r²SCAN+rVV10 shifted to the HSE06 gap gives K2CeYS4 (P2/m) a lowest photon energy with direct absorption coefficient α_dir ≥ 1 μm⁻¹ of 2.98 eV, a calculated absorption onset energy minus bandgap of 0.13 eV, a lowest photon energy with direct absorption coefficient α_dir ≥ 10 μm⁻¹ of 5.48 eV, an α_dir(589 nm) of 0.00 per μm and an ideal solar cell efficiency η (thickness L = 0.5 μm, direct absorption) of 4.1 %.
r²SCAN+U shifted to the HSE06 gap gives Mg4VO5 (I4/m) a lowest photon energy with direct absorption coefficient α_dir ≥ 1 μm⁻¹ of 4.80 eV, a calculated absorption onset energy minus bandgap of 1.55 eV, a lowest photon energy with direct absorption coefficient α_dir ≥ 10 μm⁻¹ of 5.09 eV, an α_dir(589 nm) of 0.00 per μm and an ideal solar cell efficiency η (thickness L = 0.5 μm, direct absorption) of 0.1 %.
r²SCAN shifted to the HSE06 gap gives LiNpF5 (C2/c) a lowest photon energy with direct absorption coefficient α_dir ≥ 1 μm⁻¹ of 5.34 eV, a calculated absorption onset energy minus bandgap of 1.19 eV, a lowest photon energy with direct absorption coefficient α_dir ≥ 10 μm⁻¹ of 7.91 eV, an α_dir(589 nm) of 0.00 per μm and an ideal solar cell efficiency η (thickness L = 0.5 μm, direct absorption) of 0.0 %.
r²SCAN+rVV10 shifted to the HSE06 gap gives C14H14N2O4 (P-1) a lowest photon energy with direct absorption coefficient α_dir ≥ 1 μm⁻¹ of 4.37 eV, a calculated absorption onset energy minus bandgap of 0.07 eV, a lowest photon energy with direct absorption coefficient α_dir ≥ 10 μm⁻¹ of 4.74 eV, an α_dir(589 nm) of 0.00 per μm and an ideal solar cell efficiency η (thickness L = 0.5 μm, direct absorption) of 0.0 %.
r²SCAN shifted to the HSE06 gap gives NaY2TaO6 (R3) a lowest photon energy with direct absorption coefficient α_dir ≥ 1 μm⁻¹ of 6.21 eV, a calculated absorption onset energy minus bandgap of 0.04 eV, a lowest photon energy with direct absorption coefficient α_dir ≥ 10 μm⁻¹ of 6.27 eV, an α_dir(589 nm) of 0.00 per μm and an ideal solar cell efficiency η (thickness L = 0.5 μm, direct absorption) of 0.0 %.
r²SCAN+rVV10 shifted to the HSE06 gap predicts that C14H10FNO2 (P21) has a lowest photon energy with direct absorption coefficient α_dir ≥ 1 μm⁻¹ of 3.82 eV, a calculated absorption onset energy minus bandgap of 0.34 eV, a lowest photon energy with direct absorption coefficient α_dir ≥ 10 μm⁻¹ of 3.83 eV, an α_dir(589 nm) of 0.00 per μm and an ideal solar cell efficiency η (thickness L = 0.5 μm, direct absorption) of 0.2 %.
r²SCAN shifted to the HSE06 gap gives GdBiO3 (R-3) a lowest photon energy with direct absorption coefficient α_dir ≥ 1 μm⁻¹ of 4.06 eV, a calculated absorption onset energy minus bandgap of 0.17 eV, a lowest photon energy with direct absorption coefficient α_dir ≥ 10 μm⁻¹ of 4.75 eV, an α_dir(589 nm) of 0.00 per μm and an ideal solar cell efficiency η (thickness L = 0.5 μm, direct absorption) of 0.0 %.
r²SCAN+U+rVV10 shifted to the HSE06 gap gives SrCdMn2Cl8 (P2/m) a lowest photon energy with direct absorption coefficient α_dir ≥ 1 μm⁻¹ of 4.98 eV, a calculated absorption onset energy minus bandgap of 0.53 eV, a lowest photon energy with direct absorption coefficient α_dir ≥ 10 μm⁻¹ of 5.23 eV, an α_dir(589 nm) of 0.00 per μm and an ideal solar cell efficiency η (thickness L = 0.5 μm, direct absorption) of 0.0 %.
r²SCAN+rVV10 shifted to the HSE06 gap gives C20H34N4O8 (P-1) a lowest photon energy with direct absorption coefficient α_dir ≥ 1 μm⁻¹ of 4.90 eV, a calculated absorption onset energy minus bandgap of 0.03 eV, a lowest photon energy with direct absorption coefficient α_dir ≥ 10 μm⁻¹ of 5.37 eV, an α_dir(589 nm) of 0.00 per μm and an ideal solar cell efficiency η (thickness L = 0.5 μm, direct absorption) of 0.0 %.
r²SCAN+rVV10 shifted to the HSE06 gap predicts that C18H12N4O4 (P-1) has a lowest photon energy with direct absorption coefficient α_dir ≥ 1 μm⁻¹ of 4.07 eV, a calculated absorption onset energy minus bandgap of 0.03 eV, a lowest photon energy with direct absorption coefficient α_dir ≥ 10 μm⁻¹ of 4.27 eV, an α_dir(589 nm) of 0.00 per μm and an ideal solar cell efficiency η (thickness L = 0.5 μm, direct absorption) of 0.0 %.
r²SCAN shifted to the HSE06 gap gives NaCa4(BO3)3 (Ama2) a lowest photon energy with direct absorption coefficient α_dir ≥ 1 μm⁻¹ of 6.62 eV, a calculated absorption onset energy minus bandgap of 0.71 eV, a lowest photon energy with direct absorption coefficient α_dir ≥ 10 μm⁻¹ of 7.59 eV, an α_dir(589 nm) of 0.00 per μm and an ideal solar cell efficiency η (thickness L = 0.5 μm, direct absorption) of 0.0 %.
r²SCAN shifted to the HSE06 gap predicts that KAl(CO3)2 (R-3) has a lowest photon energy with direct absorption coefficient α_dir ≥ 1 μm⁻¹ of 7.26 eV, a calculated absorption onset energy minus bandgap of 0.48 eV, a lowest photon energy with direct absorption coefficient α_dir ≥ 10 μm⁻¹ of 7.73 eV, an α_dir(589 nm) of 0.00 per μm and an ideal solar cell efficiency η (thickness L = 0.5 μm, direct absorption) of 0.0 %.
r²SCAN+rVV10 shifted to the HSE06 gap predicts that C14H12CoN4O2 (C2/c) has a lowest photon energy with direct absorption coefficient α_dir ≥ 1 μm⁻¹ of 4.26 eV, a calculated absorption onset energy minus bandgap of 0.26 eV, a lowest photon energy with direct absorption coefficient α_dir ≥ 10 μm⁻¹ of 5.85 eV, an α_dir(589 nm) of 0.00 per μm and an ideal solar cell efficiency η (thickness L = 0.5 μm, direct absorption) of 0.0 %.
r²SCAN shifted to the HSE06 gap predicts that Ag2Mg3Cl8 (C2/m) has a lowest photon energy with direct absorption coefficient α_dir ≥ 1 μm⁻¹ of 5.18 eV, a calculated absorption onset energy minus bandgap of 0.57 eV, a lowest photon energy with direct absorption coefficient α_dir ≥ 10 μm⁻¹ of 6.28 eV, an α_dir(589 nm) of 0.00 per μm and an ideal solar cell efficiency η (thickness L = 0.5 μm, direct absorption) of 0.0 %.
r²SCAN shifted to the HSE06 gap predicts that Na2CoS2 (Ibam) has a lowest photon energy with direct absorption coefficient α_dir ≥ 1 μm⁻¹ of 3.46 eV, a calculated absorption onset energy minus bandgap of 0.25 eV, a lowest photon energy with direct absorption coefficient α_dir ≥ 10 μm⁻¹ of 3.48 eV, an α_dir(589 nm) of 0.00 per μm and an ideal solar cell efficiency η (thickness L = 0.5 μm, direct absorption) of 1.3 %.
r²SCAN shifted to the HSE06 gap predicts that potassium ferricyanide (K3Fe(CN)6), 1M polytype has a lowest photon energy with direct absorption coefficient α_dir ≥ 1 μm⁻¹ of 3.21 eV, a calculated absorption onset energy minus bandgap of 0.09 eV, a lowest photon energy with direct absorption coefficient α_dir ≥ 10 μm⁻¹ of 4.77 eV, an α_dir(589 nm) of 0.00 per μm and an ideal solar cell efficiency η (thickness L = 0.5 μm, direct absorption) of 0.7 %.
r²SCAN shifted to the HSE06 gap predicts that PbBeSiO4 (Cm) has a lowest photon energy with direct absorption coefficient α_dir ≥ 1 μm⁻¹ of 5.51 eV, a calculated absorption onset energy minus bandgap of 0.22 eV, a lowest photon energy with direct absorption coefficient α_dir ≥ 10 μm⁻¹ of 5.72 eV, an α_dir(589 nm) of 0.00 per μm and an ideal solar cell efficiency η (thickness L = 0.5 μm, direct absorption) of 0.0 %.
r²SCAN+U shifted to the HSE06 gap gives NaMnBO3 (C2/c) a lowest photon energy with direct absorption coefficient α_dir ≥ 1 μm⁻¹ of 5.46 eV, a calculated absorption onset energy minus bandgap of 1.16 eV, a lowest photon energy with direct absorption coefficient α_dir ≥ 10 μm⁻¹ of 6.02 eV, an α_dir(589 nm) of 0.00 per μm and an ideal solar cell efficiency η (thickness L = 0.5 μm, direct absorption) of 0.0 %.
r²SCAN+rVV10 shifted to the HSE06 gap gives FrHCl2 (Immm) a lowest photon energy with direct absorption coefficient α_dir ≥ 1 μm⁻¹ of 6.45 eV, a calculated absorption onset energy minus bandgap of 0.12 eV, a lowest photon energy with direct absorption coefficient α_dir ≥ 10 μm⁻¹ of 7.15 eV, an α_dir(589 nm) of 0.00 per μm and an ideal solar cell efficiency η (thickness L = 0.5 μm, direct absorption) of 0.0 %.
r²SCAN+U shifted to the HSE06 gap predicts that Sr4CuMn2O9 (P1) has a lowest photon energy with direct absorption coefficient α_dir ≥ 1 μm⁻¹ of 3.84 eV, a calculated absorption onset energy minus bandgap of 0.38 eV, a lowest photon energy with direct absorption coefficient α_dir ≥ 10 μm⁻¹ of 4.59 eV, an α_dir(589 nm) of 0.00 per μm and an ideal solar cell efficiency η (thickness L = 0.5 μm, direct absorption) of 0.3 %.
r²SCAN shifted to the HSE06 gap gives Rb2Li2HfO4 (C2/m) a lowest photon energy with direct absorption coefficient α_dir ≥ 1 μm⁻¹ of 5.67 eV, a calculated absorption onset energy minus bandgap of 0.29 eV, a lowest photon energy with direct absorption coefficient α_dir ≥ 10 μm⁻¹ of 6.52 eV, an α_dir(589 nm) of 0.00 per μm and an ideal solar cell efficiency η (thickness L = 0.5 μm, direct absorption) of 0.0 %.
r²SCAN+rVV10 shifted to the HSE06 gap gives Na2HfI6 (R-3) a lowest photon energy with direct absorption coefficient α_dir ≥ 1 μm⁻¹ of 3.18 eV, a calculated absorption onset energy minus bandgap of 0.09 eV, a lowest photon energy with direct absorption coefficient α_dir ≥ 10 μm⁻¹ of 3.39 eV, an α_dir(589 nm) of 0.00 per μm and an ideal solar cell efficiency η (thickness L = 0.5 μm, direct absorption) of 2.9 %.
r²SCAN shifted to the HSE06 gap predicts that Ac2Mn2O3Se2 (I4/mmm) has a lowest photon energy with direct absorption coefficient α_dir ≥ 1 μm⁻¹ of 3.36 eV, a calculated absorption onset energy minus bandgap of 0.68 eV, a lowest photon energy with direct absorption coefficient α_dir ≥ 10 μm⁻¹ of 3.61 eV, an α_dir(589 nm) of 0.00 per μm and an ideal solar cell efficiency η (thickness L = 0.5 μm, direct absorption) of 1.5 %.
r²SCAN shifted to the HSE06 gap gives Li4CuO3 (Cc) a lowest photon energy with direct absorption coefficient α_dir ≥ 1 μm⁻¹ of 3.16 eV, a calculated absorption onset energy minus bandgap of 0.02 eV, a lowest photon energy with direct absorption coefficient α_dir ≥ 10 μm⁻¹ of 3.42 eV, an α_dir(589 nm) of 0.00 per μm and an ideal solar cell efficiency η (thickness L = 0.5 μm, direct absorption) of 3.0 %.
r²SCAN+rVV10 shifted to the HSE06 gap gives CsAg2Br3 (Cmcm) a lowest photon energy with direct absorption coefficient α_dir ≥ 1 μm⁻¹ of 3.39 eV, a calculated absorption onset energy minus bandgap of 0.08 eV, a lowest photon energy with direct absorption coefficient α_dir ≥ 10 μm⁻¹ of 4.20 eV, an α_dir(589 nm) of 0.00 per μm and an ideal solar cell efficiency η (thickness L = 0.5 μm, direct absorption) of 1.8 %.
r²SCAN+U+rVV10 shifted to the HSE06 gap gives K2TiCl4F (P4/mmm) a lowest photon energy with direct absorption coefficient α_dir ≥ 1 μm⁻¹ of 4.76 eV, a calculated absorption onset energy minus bandgap of 1.81 eV, a lowest photon energy with direct absorption coefficient α_dir ≥ 10 μm⁻¹ of 4.89 eV, an α_dir(589 nm) of 0.00 per μm and an ideal solar cell efficiency η (thickness L = 0.5 μm, direct absorption) of 0.0 %.
r²SCAN shifted to the HSE06 gap gives Cs3BSe3O12 (P21/c) a lowest photon energy with direct absorption coefficient α_dir ≥ 1 μm⁻¹ of 6.22 eV, a calculated absorption onset energy minus bandgap of 0.69 eV, a lowest photon energy with direct absorption coefficient α_dir ≥ 10 μm⁻¹ of 7.06 eV, an α_dir(589 nm) of 0.00 per μm and an ideal solar cell efficiency η (thickness L = 0.5 μm, direct absorption) of 0.0 %.
r²SCAN+rVV10 shifted to the HSE06 gap predicts that C10H10ClN3O2S (Cc) has a lowest photon energy with direct absorption coefficient α_dir ≥ 1 μm⁻¹ of 4.85 eV, a calculated absorption onset energy minus bandgap of 0.05 eV, a lowest photon energy with direct absorption coefficient α_dir ≥ 10 μm⁻¹ of 4.87 eV, an α_dir(589 nm) of 0.00 per μm and an ideal solar cell efficiency η (thickness L = 0.5 μm, direct absorption) of 0.0 %.
r²SCAN shifted to the HSE06 gap gives boralsilite (Al16Si2B6O37) a lowest photon energy with direct absorption coefficient α_dir ≥ 1 μm⁻¹ of 7.65 eV, a calculated absorption onset energy minus bandgap of 1.35 eV, a lowest photon energy with direct absorption coefficient α_dir ≥ 10 μm⁻¹ of 8.88 eV, an α_dir(589 nm) of 0.00 per μm and an ideal solar cell efficiency η (thickness L = 0.5 μm, direct absorption) of 0.0 %.
r²SCAN+rVV10 shifted to the HSE06 gap predicts that BaAl2S4 (P4/nbm) has a lowest photon energy with direct absorption coefficient α_dir ≥ 1 μm⁻¹ of 5.18 eV, a calculated absorption onset energy minus bandgap of 0.26 eV, a lowest photon energy with direct absorption coefficient α_dir ≥ 10 μm⁻¹ of 5.83 eV, an α_dir(589 nm) of 0.00 per μm and an ideal solar cell efficiency η (thickness L = 0.5 μm, direct absorption) of 0.0 %.
r²SCAN+rVV10 shifted to the HSE06 gap gives Cs2PoBr2Cl4 (I4/mmm) a lowest photon energy with direct absorption coefficient α_dir ≥ 1 μm⁻¹ of 3.90 eV, a calculated absorption onset energy minus bandgap of 0.40 eV, a lowest photon energy with direct absorption coefficient α_dir ≥ 10 μm⁻¹ of 3.96 eV, an α_dir(589 nm) of 0.00 per μm and an ideal solar cell efficiency η (thickness L = 0.5 μm, direct absorption) of 0.1 %.
r²SCAN+rVV10 shifted to the HSE06 gap gives SrMgCdCl6 (P-31c) a lowest photon energy with direct absorption coefficient α_dir ≥ 1 μm⁻¹ of 5.95 eV, a calculated absorption onset energy minus bandgap of 0.09 eV, a lowest photon energy with direct absorption coefficient α_dir ≥ 10 μm⁻¹ of 6.37 eV, an α_dir(589 nm) of 0.00 per μm and an ideal solar cell efficiency η (thickness L = 0.5 μm, direct absorption) of 0.0 %.